Calculated properties

[MS-B86bl] La2Rh3Al in R-3m: density of states within about 0.4 eV of the Fermi level = 0.421 states/eV per atom
[r2SCAN+rVV10] Cu3AsS4 in Pmn21, Pb substituting for Cu (site 1 of 2), 1 in 12: substitution energy = 0.97 eV
[mTASK] Rb2HOCl in P21/m, (010) surface, 4.4 Å film: ionization energy = 4.57 eV
[DFT-r2SCAN] Co2NiAl5 in R-3m: density of states within about 0.4 eV of the Fermi level = 0.624 states/eV per atom, spin polarisation near the Fermi level = -47.34 %, largest spin moment on one atom = 1.779 μB
[DFT (LDA)] NaHgF3 in R3c, Na_Hg[0], 40-atom cell: net spin moment of the cell = 0.999 μB, largest spin moment on one atom = 0.063 μB
[DFT-HSE06] In4Al2N3P3 in Cm, Se_P (next to 2 Al and 2 In), 1 in 9: density of states within about 0.4 eV of the Fermi level = 0.059 states/eV per atom
[DFT-PBEsol] PtNi2 (100) in C2/m, 3.9 Å film: surface energy = 2.53 J/m²
[DFT-r2SCAN] RuAl6 in Cmcm, Pb_Al (site 3 of 3), 1 in 24: lattice constant a = 7.508 Å, lattice constant b = 6.620 Å, lattice constant c = 8.982 Å, mean distance from the doped site to its 11 nearest neighbours = 2.974 Å, change in volume per atom = 2.727 %
[TM] In2Al5GaTeSe3S4 in Cm (remark: doubtful: it includes the strain energy of another functional's geometry): energy of mixing from In2Al5GaTe4S4 and In2Al5GaSe4S4 in the Cm structure = -0.549 meV/atom
[BEEF-vdW] α-Ti in P63/mmc, Au substituting for Ti, 1 in 36: density of states within about 0.4 eV of the Fermi level = 1.344 states/eV per atom
[DFT-r2SCAN] SrLaGaO4 in I4mm: calculated smallest direct gap = 3.984 eV
[DFT-HSE06] NbPd2 (010) in Immm, 11.7 Å film: calculated band gap = 0.00 eV